SevenNet-0 (machine-learned potential) predicts that ScBi2FeO6 (R3) (remark: not the ground state) has an elastic constant C44 of 37.84 GPa and a Poisson's ratio (Hill average) of 0.285.
PBE predicts that an ultrathin sheet of CrSiTeS<sub>2</sub> (remark: not the ground state; doubtful: the cell and its end members may not have kept one structure) has an energy of mixing from CrSiTe3 and CrSiS3 as such sheets of 21.76 meV/atom.
PBEsol gives the monoclinic intermetallic Co<sub>4</sub>Pt<sub>2</sub>Ni (100) surface (C2/m) (t<sub>film</sub> = 4.2 Å) a surface energy of 2.4 J/m².
HSE06@PBE gives the alpha-lithium metaborate (010) surface (t<sub>film</sub> = 6.6 Å) an electron affinity of 0.9 eV.
r2SCAN+D3(BJ) predicts that rhombohedral Rb<sub>3</sub>KSe<sub>2</sub>Br<sub>6</sub>Cl<sub>6</sub> (R3m) (remark: doubtful) has a hole mass (harmonic mean over directions) of 2.294 m_e.
HSE06 gives tetragonal ordered W<sub>0.5</sub>Mo<sub>0.5</sub>O<sub>3</sub> (P4mm) a calculated widest gap near the Fermi level of 1.201 eV and a calculated gap between filled and empty levels of 1.201 eV.
HSE06@PBE predicts that a neutral Te vacancy in a sheet of Al4TeSeS2 (32-atom cell) has a calculated widest gap near the Fermi level of 1.864 eV and a calculated gap between filled and empty levels of 1.864 eV.
PBE gives the (001) facet of tetragonal palladium selenide (Pd<sub>4</sub>Se) (P-42<sub>1</sub>c) (t<sub>film</sub> = 8.5 Å) a work function of 4.6 eV.